Computed values

Formula & Symmetry & Functional & Volume [Å³/atom] \\
\hline
HfVW2O10 & Cm & PBEsol & 13.2 \\
AgAuZr6 & I4/mmm, tetragonal & PBEsol & 20.8 \\